{"compound": "(101) surface of α-cristobalite SiO2 with a single-silanol density of 4.9 nm⁻²", "system": "surface O atom (bonded to H and Si, and to V of the adsorbate; 0.2 Å below the adsorbate-free surface's top heavy atom) beside the adsorbed product of the step O-VOCl2* + H → O-VOCl* + HCl (earlier: VOCl3 binds at O-H and loses Cl as HCl), surface concentration Γ = 0.61 nm⁻²", "method": "r2SCAN+rVV10", "remark": "the product may have lower forms", "bond length O-H [Å]": 0.97, "bond length O-Si [Å]": 1.69, "bond length O-V (to the adsorbate) [Å]": 2.06}
{"compound": "hydroxylated wurtzite ZnO(0001) (5.6 bridging OH/nm²)", "system": "surface O atom (bonded to H and 2 Zn; donating an H bond to O; 0.1 Å above the adsorbate-free surface's top heavy atom) beside the adsorbed product of the step O-Ga(NMe2)2* + H2O → O-Ga(NMe2)(OH)* + HNMe2 (earlier: Ga(NMe2)3 monomer binds at O-H and loses NMe2 as HNMe2), surface concentration Γ = 0.92 nm⁻²", "method": "r2SCAN+rVV10", "remark": "the slab has an unscreened polarization field; the product may have lower forms", "bond length O-H [Å]": 0.98, "bond length O-Zn [Å]": 2.02, "hydrogen-bond length from H to its acceptor (donated to O) [Å]": 1.90}
{"compound": "fluorinated (-111) face of monoclinic-phase HfO2 carrying 18.3 fluorine atoms per square nanometer", "system": "O atom (bonded to H and C; donating an H bond to F) of intact adsorbed CF3COOH, surface concentration Γ = 0.76 nm⁻²", "method": "r2SCAN+rVV10", "remark": "the surface is metastable, as it has a lower form; a bond of the surface opens", "bond length O-H [Å]": 1.01, "bond length O-C [Å]": 1.28, "hydrogen-bond length from H to its acceptor (donated to F) [Å]": 1.54, "height above the adsorbate-free surface's top heavy atom [Å]": 1.5}
{"compound": "hydroxylated anatase TiO2(001), with 4.7 terminal OH per nm²", "system": "surface O atom (bonded to H and Ti, and to Al of the adsorbate; donating an H bond to O; 0.1 Å below the adsorbate-free surface's top heavy atom) beside the adsorbed product of the step O-H* + AlMe2(OiPr) → O-AlMe(OiPr)* + CH4, coverage 0.78 per nm²", "method": "r2SCAN+rVV10", "remark": "the real surface's full reconstruction is left out; the product may have lower forms", "bond length O-H [Å]": 1.00, "bond length O-Ti [Å]": 1.93, "bond length O-Al (to the adsorbate) [Å]": 1.83, "hydrogen-bond length from H to its acceptor (donated to O) [Å]": 1.75}
{"compound": "hydroxylated hexagonal La2O3(0001) surface at a coverage of 10.0 OH nm⁻²", "system": "surface O atom (bonded to H and La, and to Hf of the adsorbate; donating an H bond to O; 0.2 Å above the adsorbate-free surface's top heavy atom) beside the adsorbed product of the step O-Hf(C5H5)(NMe2)2* + H2O → O-Hf(C5H5)(NMe2)(OH)* + HNMe2 (earlier: HfCp(NMe2)3 binds at O-H and loses NMe2 as HNMe2), surface concentration Γ = 0.83 nm⁻²", "method": "r2SCAN+rVV10", "remark": "one of several forms of this termination; the surface is metastable, as it has a lower form; the product may have lower forms", "bond length O-H [Å]": 0.97, "bond length O-La [Å]": 2.52, "bond length O-Hf (to the adsorbate) [Å]": 2.14, "hydrogen-bond length from H to its acceptor (donated to O) [Å]": 1.96}